{"compound": "Sc3SiC", "space_group": "P4/mbm", "method": "r2SCAN meta-GGA", "formation enthalpy [eV atom⁻¹]": -0.78}
{"compound": "Mn2Fe3Ge", "space_group": "I41/amd", "method": "r2SCAN meta-GGA", "density ρ [g/cm3]": 7.84, "E_hull (compound itself excluded from the hull) [meV per atom]": 85, "cohesive energy of the solid [eV atom⁻¹]": 4.07, "total density of states (TDOS) at E_F [per eV per atom]": 0.52}